First-principles data

According to B3LYP-D4/C-PCM, the intermediate in the aqueous cleavage of the Sn-N bond of SnF3-NHSn(OH)3 (a cluster model of the oxidised surface of a nitride of Sn) by H3PO4 (3 further explicit waters, etchant at 1 mol/L, a path on which the metal first binds the new group; at this point: with the bond whole and a new group other than water on the metal) has a Sn–N distance to the leaving group of 2.175 angstrom.

According to B3LYP-D4/C-PCM, the first transition state in the aqueous cleavage of the Sn-N bond of SnF3-NHSn(OH)3 (a cluster model of the oxidised surface of a nitride of Sn) by HF2⁻ (3 further explicit waters, etchant at 1 mol/L, a path on which the metal first binds the new group; at this point: Sn-F forms and H transfer) has a Sn–N distance to the leaving group of 2.114 angstrom, an abs(ν_imag) of 69 1/cm, a length of the partially formed Sn-F bond of 3.065 angstrom and an angle θ between the incipient bond and the bond to the leaving group (LG) of 75 deg.